Computed values

PBEsol predicts that triclinic FrRuCl$_{4}$F$_{2}$ (space group P-1, no. 2) (remark: not the ground state) has a polycrystalline transverse sound velocity of 0.890 km/s and a Debye temperature from elastic constants of 100.3 K.
PBEsol predicts that orthorhombic Hf$_{2}$PbSiO$_{8}$ (space group Cmm2, no. 35) has a polycrystalline transverse sound velocity of 3.402 km/s and a Debye temperature from elastic constants of 500.6 K.
MACE-MPA-0 (machine-learned potential) predicts that monoclinic LaGaOSeS (space group P2$_{1}$/m, no. 11) has a polycrystalline transverse sound velocity of 2.160 km/s and a Debye temperature from elastic constants of 267.1 K.
BEEF-vdW gives tetragonal Co$_{2}$PtNiAl$_{2}$ (space group P4mm, no. 99) a polycrystalline transverse sound velocity of 2.978 km/s and a Debye temperature from elastic constants of 427.5 K.
PBEsol gives orthorhombic W$_{2}$IrRu (space group Cmmm, no. 65) a polycrystalline transverse sound velocity of 3.047 km/s and a Debye temperature from elastic constants of 413.4 K.
PBEsol predicts that orthorhombic Ru$_{2}$CuAl (space group Pmmm, no. 47) has a polycrystalline transverse sound velocity of 3.212 km/s and a Debye temperature from elastic constants of 456.8 K.
HSE06 predicts that tetragonal La$_{2}$MnZnN (space group P4/mmm, no. 123) has a polycrystalline transverse sound velocity of 2.812 km/s and a Debye temperature from elastic constants of 332.4 K.
HSE06 predicts that monoclinic PbLaO$_{2}$F (space group P2$_{1}$/m, no. 11) has a polycrystalline transverse sound velocity of 1.790 km/s and a Debye temperature from elastic constants of 218.7 K.
PBEsol predicts that MgYCuAsP (space group Cm) has a polycrystalline transverse sound velocity of 2.961 km/s and a Debye temperature from elastic constants of 365.2 K.
PBEsol predicts that monoclinic Cd$_{2}$Hg$_{4}$Se$_{5}$S (space group Cm, no. 8) has a polycrystalline transverse sound velocity of 1.412 km/s and a Debye temperature from elastic constants of 156.2 K.
SevenNet-l3i5 (machine-learned potential) predicts that trigonal CaAl$_{2}$SiGeO$_{8}$ (space group P3, no. 143) has a polycrystalline transverse sound velocity of 3.646 km/s and a Debye temperature from elastic constants of 507.1 K.
PBEsol gives CdGa2O4 (space group Imma) a polycrystalline transverse sound velocity of 3.158 km/s and a Debye temperature from elastic constants of 468.9 K.